Computed values

crystal	space group	case	method	specific surface energy [J m⁻²]
NiAlGe(110) surface	F-43m	5.9 Å film	MACE-MPA-0 (machine-learned potential)	1.23
α-Sr2CrO4	I4/mmm	(001) surface, 18.8 Å film	SevenNet-l3i5 (machine-learned potential)	0.54